DFT results

Q: What does RPBE//PBE0-D3(BJ) give for the gas-phase reaction Cu(acac)2 → Cu(acac)(CH3) + CH3C(O)CHCO (acac: acetylacetonate) (remark: not checked against measurements)?
A: The enthalpy of reaction at 298 K is 177.0 kJ mol⁻¹.

Task: estimate the rev-vdW-DF2 result for splitting of Al(CH3)Cl2* into co-products AlCl2* and CH3* on the (321) face of molybdenum.
Answer: transition-state Al–C bond length for the bond being broken 2.92 Å, rigid-slab imaginary frequency at the first-order saddle point, given as a positive number 140 1/cm, Q_ads^TS (Bader, net) -0.62 e and E_ZPE(TS) − E_ZPE(IS) -0.04 eV